Calculated properties

The etch step (*Si)GeCl3 + Cl(g) → *Si• + GeCl4(g) (Cl• breaking the last Ge-Si back bond, from the Ge side; once the site has reacted with 2 Cl2) on Si₀.₅Ge₀.₅(100) 2×1 with a single Cl bonded to each dimer atom (at a site where one Ge atom starts bonded to Cl at 2.17, Cl at 2.17, Cl at 2.17, Si at 2.52 Å, 1.22 nm² cell) was studied in transition-state theory on HSE06-D3(BJ)//r²SCAN+rVV10 with a CCSD(T) cluster correction (remark: this method missed its lab check on barriers; includes the strain of a crowded layer; one random arrangement of the alloy; semilocal DFT tends to lower or remove radicals' barriers), where its log10 of the kinetic constant in s⁻¹ for the adsorbed molecule passing over the barrier at 25 °C equals 2.2.
Within rev-vdW-DF2, an ordered monolayer of the sulfonic acid C18H38O3S (R-SO3H → RSO3* + ½ H2, R = octadecyl) on unfunctionalized RuAl(110) (3.19 molecules per nm², 2 per cell) (remark: this kind of calculation missed its lab check; r2SCAN+rVV10's magnetism here may be an artefact; such changes were mostly too negative) is found to have a work function difference (coated minus uncoated) of -0.96 eV.
N at an interstitial site adjacent to Ti at the Hf position in baddeleyite-type HfO₂ (charge +2, spin 1/2, about C1 symmetry, nucleus: Hf with 7 O at 2.03 to 2.43 Å, 3.23 Å from the atom with the most spin) was studied in HSE06 hybrid DFT (remark: the isotropic part lacks core polarization), where its ¹⁷⁷Hf HFC principal value A_ii (lowest in magnitude) equals 11.4 MHz, its intermediate-magnitude principal value of the ¹⁷⁷Hf hyperfine tensor equals 11.6 MHz and its largest-magnitude principal value of the ¹⁷⁷Hf hyperfine tensor equals 15.4 MHz.
Within transition-state theory on HSE06-D3(BJ)//r²SCAN+rVV10, the ligand transfer F* + ZrCl4 → Cl* + ZrFCl3, which hands Cl to a top Zn atom (originally bonded to 4 F and 1 O) on fluorinated (101̄0) facet of wurtzite-phase ZnO carrying 11.9 F per square nanometre (1.34 nm² cell) (remark: r2SCAN+rVV10 missed its lab check on barriers; a higher saddle may lie on the way; other bonds change too; the products lie above the transition state; the surface is metastable, as it has a lower form) is found to have a log10 of the kinetic constant in s⁻¹ for the adsorbed molecule passing over the barrier at 150 °C of 9.3, a log10 of the kinetic constant in s⁻¹ for the adsorbed molecule passing over the barrier at 250 °C of 10.1 and a log10 of the kinetic constant in s⁻¹ for the adsorbed molecule passing over the barrier at 350 °C of 10.6.
H at an interstitial site adjacent to As at the Si position in 4H-CSi (on the quasi-cubic site of Si, net spin 1 μB at charge +1 and 0 μB at charge 0, in a metastable form at charge 0) was studied in HISS + one-dimensional multiphonon theory with HSE06 coupling (remark: one charge is never the lowest (negative U); such values missed their lab check badly, and real capture can be far faster), where its direct NMP hole capture cross section, 300 K, charge state 0 equals 1.4e-17 cm².
Within harmonic transition-state theory on r²SCAN+rVV10//rev-vdW-DF2, decomposition of adsorbed WO(C₂H₄)Cl₃ to adsorbed WOCl₃ and adsorbed C₂H₄ on the W(110) surface (remark: the same calculation in rev-vdW-DF2 missed its lab check on barriers; only an estimate, as no saddle converged) is found to have a 200 °C forward rate constant, log10(k/s⁻¹) of 3.6, a 300 °C forward rate constant, log10(k/s⁻¹) of 5.3, a 400 °C forward rate constant, log10(k/s⁻¹) of 6.5 and a base-10 logarithm of the per-site reverse rate constant in s⁻¹ at 300 °C and unit coverages of -2.2.
An O atom (neighbours Zn at 2.02 Å (which has 4 O), In at 2.12 Å (5 O), Zn at 2.16 Å (5 O), In at 2.19 Å (4 O); 2.85 Å from the defect) at an O vacancy (charge 0; the missing O was bonded to 2 In and 1 Zn; nearest metals Zn at 1.6 Å, In at 1.7 Å, In at 1.8 Å, In at 3.3 Å and Zn at 3.6 Å) in amorphous In-Zn-O with In:Zn = 1:2 (1 eV broadening, energy scale calibrated to ZnO's measured peak) was studied in LAK with a full core hole on r²SCAN geometries (remark: not checked against measurements; a learned potential made the glass), where its O K-edge absorption cross section at the 1st of 5 peaks equals 0.61 Mb, its O K-edge absorption cross section at the 2nd of 5 peaks equals 0.95 Mb, its peak absorption cross section σ_peak at the oxygen K edge (3rd peak out of 5) equals 0.71 Mb, its photoabsorption cross-section σ at O K-edge peak 4 of 5 equals 0.48 Mb and its photoabsorption cross-section σ at O K-edge peak 5 of 5 equals 0.44 Mb.
Within r²SCAN+rVV10, the reaction Bi (adatom) + P (top layer) → Bi (top layer) + P (adatom) (incorporation of an adatom) on clean (110) surface of InP (1.47 nm² cell) is found to have a q_Bader(Bi adatom) of 0.11 e and a Bader charge of the Bi atom in the top layer of -0.18 e.
Within transition-state theory on r²SCAN+rVV10, a C adatom on Ni(100) (remark: this method missed its lab check on barriers; the prefactor is assumed, and may be tenfold off) is found to have a hop frequency per pathway in the easiest direction at 25 °C of 8.9e-08 s⁻¹, a hop frequency per pathway in the easiest direction at 100 °C of 0.0011 s⁻¹, a hop frequency per pathway in the easiest direction at 250 °C of 53 s⁻¹ and a hop frequency per pathway in the easiest direction at 400 °C of 23000 s⁻¹.
Within RPBE//rev-vdW-DF2, SiCl₄ on the Si-terminated (101̄2) surface of NbSi₂ precovered with 6.5 Br/nm² (1.53 nm² cell) (remark: the same calculation in rev-vdW-DF2 missed its lab check on clean surfaces; the surface itself rearranges) is found to have a binding energy to the surface (negative if bound) of 0.20 eV and a change in adsorbate binding energy from the clean surface (positive = weakened, negative = strengthened) of -0.02 eV.
the reaction Ir(CH2CHCHCH2)(Cp)* → Ir(Cp)* + CH2CHCHCH2* on Ir(211) precovered with 7.7 O per nm² (1.82 nm² cell) was studied in r²SCAN+rVV10//rev-vdW-DF2 (remark: the same calculation in rev-vdW-DF2 missed its lab check on clean surfaces' barriers), where its forward activation barrier from the adsorbed reactant equals 0.74 eV, its transition-state level on the energy profile, with the gas-phase reactant as zero equals -2.30 eV and its change in apparent activation energy relative to the clean surface, both measured from the gas phase equals 2.65 eV.
Ti on Si's site next to a vacancy of N in beta-Si3N4 in P63/m (on the N site with 3 Si neighbours at a mean 1.73 Å, net spin 1 μB at charge 0 and 0 μB at charge -1) was studied in HSE06 hybrid DFT, where its E(0/-1) - E_VBM equals 2.82 eV and its E_CBM - E(0/-1) equals 2.94 eV.
interstitial oxygen near the interfaces of SiO₂ on the polar basal faces of 4H-SiC (0.7 Å into the amorphous SiO2 from interface 1, the Si face, (0001), of 4H-SiC against SiO2, bonded to 1 C + 1 Si at charge +2, bonded to 1 Si at charge -2, Fermi level at the VBM of 4H-SiC, against O2 molecules) was studied in HSE06 hybrid DFT (remark: one site in one model; not checked against measurements), where its formation energy, charge state +2 equals -4.58 eV, its formation energy, charge state +1 equals -3.92 eV, its formation energy, charge state 0 equals -3.47 eV, its formation energy, charge state -1 equals 0.46 eV and its formation energy, charge state -2 equals 3.74 eV.
The nearest metal to an H on metal at an O vacancy holding one H (charge -1; with two electrons trapped on metals) in amorphous In-Ga oxide (In:Ga = 3:1) was studied in r²SCAN ΔSCF (remark: not checked against measurements; a learned potential made the glass; without the cell's charged background, about 0.2 eV higher per unit of positive charge; most sites may ionize in a larger cell; some sites aren't minima in HSE06; some sites include a lasting rearrangement of the glass; most sites are probably less stable than at charge +1), where its average Ga 2p binding energy shift for 7 sites occupied by Ga, with respect to the Ga average in the defect-free film equals -0.05 eV, its lowest Ga 2p binding energy shift among 7 Ga sites with respect to the Ga average in the defect-free film equals -0.23 eV and its maximum ΔE_B(Ga 2p) over 7 Ga-occupied sites, referenced to the mean for Ga in the defect-free film equals 0.16 eV.
Within r²SCAN+rVV10, an Y adatom on Ag(111) is found to have a distance to the closest Ag atom at the transition state for the easiest surface hop of 2.73 Å, a vertical distance above the clean surface's outermost atom at the saddle of the minimum-barrier hop of 2.09 Å, a Bader charge at the saddle point of the lowest-barrier hop of 1.39 e and an adatom spin moment magnitude (Hirshfeld) at the lowest-barrier hopping saddle point of 0.00 Bohr magnetons.
Within LAK on r²SCAN geometries, an O atom (bonded to 2 Ga and 2 Zn at 1.87 to 2.05 Å) in amorphous InGaZnO_x (In/Ga/Zn molar ratio 1/3/6) (defect-free, quenched sample 7) (remark: such values missed their lab check; a learned potential made the glass; the sign means little, as η is near 1) is found to have a ¹⁷O NMR quadrupolar coupling parameter C_Q of 3.37 MHz.
The reaction Zn(OCH3)2* → Zn(OCH3)2(g) at the added Zn atom (originally bonded to 5 F) on ZnF₂(110) slab with one more ZnF₂ unit (1.65 nm² cell) was studied in HSE06-D3(BJ)//r²SCAN+rVV10 (remark: not checked against measurements), where its etch product desorption energy equals 2.70 eV.
monolayer GaS on a polar monolayer of CuGaP2Se6 (√3×√3 on 1×1 cells, rotated by 30°, the polar layer strained to fit, the polar layer's dipole towards GaS, which lies on its side with the Cu) was studied in HSE06 on r²SCAN+rVV10 geometries (remark: not checked against measurements), where its E_v(GaS) − E_v(polar layer) equals -0.857 eV, its GaS VB edge position relative to E_vac below the polar layer equals -7.029 eV, its CBM offset ΔE_CBM of GaS referenced to the polar layer equals 0.285 eV and its conduction band edge E_c of GaS with respect to the vacuum level beneath the polar layer equals -3.902 eV.
Within HSE06 hybrid DFT, a Si vacancy near the heterointerface of Si₀.₅Ge₀.₅ coherently grown on Si(001) (3.4 Å into the Si from interface 1) (remark: one site in one model; the defect moves or rebonds away from this site; this method missed its lab check) is found to have a Fermi level position above the Si₀.₅Ge₀.₅ VBM where the stable charge state changes between 0 and -1 of 0.23 eV and a Fermi level position above the Si₀.₅Ge₀.₅ VBM where the stable charge state changes between -1 and -2 of 0.34 eV.
the cleavage of the Si-N bond of SiF₃-N(SiH₃)₂, a silicon nitride model cluster, by H₂O with acetic acid assistance in water (3 further explicit waters, etchant at 1 mol/L, associative path) was studied in B3LYP-D4/C-PCM (remark: this method missed its lab check; ωB97M-V's Si-N barriers are far below those from measured etch rates), where its free-energy increase ΔG at 25 °C between the two states identified by ωB97M-V as setting the barrier equals 40.1 kJ/mol.
Within harmonic transition-state theory on r²SCAN+rVV10//rev-vdW-DF2, the dissociation of adsorbed CH₃CH₂I into adsorbed CH₂CH₂I and H on the Ru(0001) surface precovered with 1.9 MeCp ligands per nm² (1.59 nm² cell) (remark: the same calculation in rev-vdW-DF2 missed its lab check on clean surfaces' barriers; an adsorbed state may be short-lived; the saddle is mainly another motion than the bond's breaking; further bonds break past the saddle) is found to have a base-10 logarithm of the per-site reverse rate constant in s⁻¹ at 300 °C and unit coverages of 12.6.
Within r²SCAN-D4/SMD//B3LYP-D4, HF attack on a Zr(OH)₃-OZr(OH)₃ cluster representing ZrO₂ with Zr–O bond rupture in aqueous medium (4 further explicit waters, etchant at 1 mol/L, a path on which the metal first binds the new group) (remark: this method missed its lab check; the change with temperature is unreliable; the metal has fewer neighbors than in many solids, so may react far more easily than its film; the metal may hold too few waters; ωB97M-V's barriers on metals are below measured ones; forms with a further bridge, which can be much lower, were left out) is found to have a log₁₀(k_TST/s⁻¹) per bond (80 °C, [etchant] = 1 M) of 5.9.
Within HSE06 hybrid DFT, As substituting for Ga near the interface of Al₂O₃ with the cation-terminated In₀.₅Ga₀.₅As(001) surface (3.1 Å into the In0.5Ga0.5As from interface 1, the upper cation-terminated (001) face of In0.5Ga0.5As against Al2O3, at a site bonded to 4 As) (remark: one site in one model) is found to have a total spin magnetisation in charge state +2 of 0.00 Bohr magnetons, a nearest-neighbour distance of the As atom (As–As), q = +2 of 2.417 Å and a partial charge of the arsenic atom from intrinsic atomic orbitals, charge state +2 of 0.35 e.
The O atom (of those within 4 Å) whose 1s level changes most at an O vacancy holding one H (charge -1; with two electrons trapped on metals) in amorphous Ga-Zn-O with Ga:Zn = 1:1 was studied in HSE06 ΔSCF on r²SCAN geometries (remark: not checked against measurements; a learned potential made the glass; without the cell's charged background, about 0.2 eV higher per unit of positive charge; some sites may ionize in a larger cell; some sites aren't minima in HSE06; some sites include a lasting rearrangement of the glass), where its O 1s BE shift vs. the defect-free film's O mean (average of 27 sites) equals -0.38 eV, its O 1s binding energy minus its mean over O atoms in the defect-free film, lowest of 27 sites equals -1.26 eV, its shift in O 1s core-electron binding energy (ΔCEBE) from the O average of the film without defects, maximum of 27 sites equals 0.34 eV, its ΔBE(O 1s) vs. the defect-free film's O mean, avg. of the 11 sites bonded to 2 Ga + 1 Zn equals -0.29 eV, its ΔBE(O 1s) vs. the defect-free film's O mean, avg. of the 3 sites bonded to 2 Ga + 2 Zn equals -0.17 eV and its average O 1s binding energy shift of the 3 O atoms coordinated by 3 Ga, with respect to the O average in the defect-free film equals -0.33 eV.